Computed values

| compound | case | functional | remark | ground-state QTAIM charge of Co [e] | Q_Bader of Co (final state, incl. core-hole charge) [e] |
|---|---|---|---|---|---|
| adsorbate-free CoSi2(111) cut to expose an intact Si-Co-Si sandwich layer | surface Co atom (bonded to 7 Si, and to Sn of the adsorbate; 0.3 Å below the adsorbate-free surface's top heavy atom) beside intact adsorbed Sn(NMe2)4, coverage 0.91 per nm² | r²SCAN on r²SCAN+rVV10 geometries | partly dissociated, with a bond stretched by over 18%; at best metastable, as a reacted form is lower | -0.83 | -0.61 |